ThCr2Si2-type LaPd2As2: theory against experiment

### Debye temperature
| source | value | notes |
|---|---|---|
| HSEsol | 302 K | calculated |
| rev-vdW-DF2 | 252 K | calculated |
| PBE | 256 K | calculated |
| r²SCAN+D4 | 276 K | calculated |
| r²SCAN | 271 K | calculated |
| HSE06 | 289 K | calculated |
| optB86b-vdW | 262 K | calculated |
| RPBE | 247 K | calculated |
| LDA | 281 K | calculated |
| r²SCAN+rVV10 | 278 K | calculated |
| HSE06+D3 | 319 K | calculated |
| vdW-DF-cx | 273 K | calculated |
| PBE0 | 287 K | calculated |
| PBEsol | 276 K | calculated |
| measured | 261 K | ThCr2Si2 type, collapsed tetragonal, calorimetric |

### Band gap
| source | value | notes |
|---|---|---|
| r²SCAN | 0.00 eV | calculated |
| PBEsol | 0.00 eV | calculated |
| r²SCAN+SOC | 0.00 eV | calculated |
| vdW-DF | 0.00 eV | calculated |
| revTPSS | 0.00 eV | calculated |
| AM05 | 0.00 eV | calculated |
| RPBE | 0.00 eV | calculated |
| revPBE | 0.00 eV | calculated |
| TPSS | 0.00 eV | calculated |
| PBE | 0.00 eV | calculated |
| rSCAN | 0.00 eV | calculated |
| optB86b-vdW | 0.00 eV | calculated |
| WC | 0.00 eV | calculated |
| LDA | 0.00 eV | calculated |
| measured | 0 eV | ThCr2Si2 type, collapsed tetragonal, a metal, no gap |